Simulation summary

gas-phase reaction ZnMe(NCO) → ZnMe + NCO by r2SCAN-D4//PBE0-D3(BJ) (remark: not checked against measurements) → bond dissociation enthalpy at 298 K 433.0 kJ/mol